DFT (LDA) run on 180°-rotated stack of CdI2-type monolayer ZnCl2 on monolayer PtS2 with AbC BaC registry, stacking written from the bottom layer up, anion sites capitalized, lattice mismatch fully accommodated by strain (remark: not checked against measurements) finished: energy relative to AbC AcB stacking = -0.32 meV per unit cell, interlayer spacing between the facing atomic planes = 2.959 Å, electrostatic potential step (vacuum above minus below) = 150.9 mV, interlayer shear mode of rigid layers = 17.0 cm-1, interlayer breathing mode of rigid layers = 32.7 cm-1
optB86b-vdW on r2SCAN geometries run on NbC in Fm-3m, Au migration by the vacancy mechanism, on Nb's site, paired with a vacancy of Nb (remark: not checked against measurements; the host rearranges differently round the pair and the lone vacancy) finished: solute-vacancy binding energy (positive if they attract) = 1.14 eV
HSE06//r2SCAN+rVV10 run on fluorinated α-Al2O3(0001) with 15.3 μ-F per nm², after adsorbing 2.9 HF/nm², cell area 1.37 nm² (remark: a rebuilt layer, which a real surface needn't reach) finished: highest occupied level of the slab's upper half (relative to vacuum) = -9.51 eV, lowest unoccupied level of the slab's upper half (relative to vacuum) = -1.64 eV
r2SCAN+rVV10//rev-vdW-DF2 run on the reaction CHCCHC* → CCHC* + CH* on Ir(111) precovered with 5.8 O per nm², 1.03 nm² cell (remark: the same calculation in rev-vdW-DF2 missed its lab check on clean surfaces' barriers; the barrier may be too high, as the path starts above the reactants' lowest state; the layer rearranges into a higher form than its reference, and a lower one may exist) finished: activation barrier from the adsorbed reactant = 1.69 eV, reverse activation barrier from the separately adsorbed products = 1.68 eV
DFT (r2SCAN) run on Rh2Si in Pnma, Co2Si-type phase, lattice parameters b < a < c, shear deformation in the (101)[010] system with relaxation of the other stresses finished: stiffness of the softest long-wavelength acoustic wave (at 10.5% shear strain) = 14.2 GPa
DFT (r2SCAN) run on amorphous In-Ga-O with In:Ga = 2:1, In atom (bonded to 5 O at 2.00 to 2.18 Å) (the higher in coupling of 2 such), defect-free, melt-quenched sample 8 (remark: such values missed their lab check, which had only other elements; a learned potential made the glass) finished: quadrupole coupling C_Q of ¹¹⁵In = 146 MHz, field-gradient asymmetry η = 0.84
G0W0@ωB97X-D3(BJ)//ωB97X-D3(BJ) run on gaseous IrH(chd), name: (1,3-cyclohexadiene)hydridoiridium (remark: not checked against measurements) finished: binding energy of occupied level 19 (counted from the highest, with levels of like energy grouped) = 26.6 eV
ωB97X-D3(BJ) run on reactant complex (RC) of AlH(CH3)2 + HN(CH3)2 → AlH(N(CH3)2)(CH3) + CH4, a gas-phase protolysis, spin singlet finished: Al-C distance (bond that the reaction breaks) = 1.98 Å, Al-C Mayer bond order (bond that the reaction breaks) = 1.03, H-N distance (bond that the reaction breaks) = 1.02 Å, H-N Mayer bond order (bond that the reaction breaks) = 0.94, Al-N distance (bond that the reaction forms) = 2.06 Å, Al-N Mayer bond order (bond that the reaction forms) = 0.49
r2SCAN+rVV10 run on Sc- and W-codoped o-ZrO2 (Pca2₁), Sc at 12.5% and W at 6.25% of the cation sublattice, mechanically free, single Zr26Sc4W2O64 SQS, monodomain, long axis as 1, polarization as 3, sign of P taken from the fluorite reference (remark: not checked against measurements) finished: piezoelectric constant d33 = -2.9 pm/V, piezoelectric constant d31 = -5.4 pm/V, piezoelectric constant d32 = -3.3 pm/V, piezoelectric constant d15 = -5.3 pm/V, piezoelectric constant d24 = 7.7 pm/V, piezoelectric constant d33,f of a clamped film (along c) = -5.29 pm/V
ωB97M-V//r2SCAN+rVV10 run on O2 adsorbed on Ge(110), with one H on each top Ge atom, coverage 0.74 per nm², intact (remark: not checked against measurements; at best metastable, as a reacted form is lower in r2SCAN+rVV10) finished: adsorption energy (negative if bound) = -0.09 eV
LAK on r2SCAN geometries run on InGaZnO4 (amorphous), Ga atom (bonded to 4 O; 3.19 Å from the defect) at an O vacancy holding one H (charge -1; as H on metal; the missing O was bonded to 2 Ga and 1 Zn; nearest metals Ga at 1.5 Å, Ga at 1.5 Å, Zn at 2.0 Å, Zn at 3.8 Å and In at 3.8 Å) (remark: such values missed their lab check; a learned potential made the glass; metals trap two of the electrons, and in HSE06 such forms are almost never as stable as charge +1) finished: quadrupole coupling C_Q of ⁷¹Ga = 12.8 MHz
DFT (r2SCAN) run on Ge-site-doped SiGe (F-43m) with 3.7×10²⁰ Zn atoms per cm³ (1.56% of that sublattice), ordered alloy, periodically repeated neutral dopants, lattice constants fixed at the undoped r2SCAN values, no SOC (remark: not checked against measurements) finished: shift of the valence band edge on doping (aligned at the host's cores) = 0.173 eV, spectral weight kept by the valence band edge = 81 %, share of the valence band edge on Zn = 5.8 %, shift of the conduction band edge on doping (aligned at the host's cores) = 0.042 eV, spectral weight kept by the conduction band edge = 99 %, share of the conduction band edge on Zn = 0.4 %